{"formula": "cadmium mercury zinc sulfide CdHgZn2S4", "sg": "#156", "case": "(0001) in-plane biaxial strain of +2%", "xc": "r2SCAN meta-GGA", "relative change in the (0001) interplanar spacing [%]": -1.465}
{"formula": "Zr3Ta3Ga4", "sg": "Amm2", "xc": "DFT (PBE)", "length of lattice vector a [Å]": 3.541, "b lattice parameter [Å]": 10.11, "length of lattice vector c [Å]": 10.19, "crystallographic density D_x [g/cm³]": 9.973, "mean nearest-neighbor separation [Å]": 2.645, "shortest bond length from Ga to its first coordination sphere [Å]": 2.487}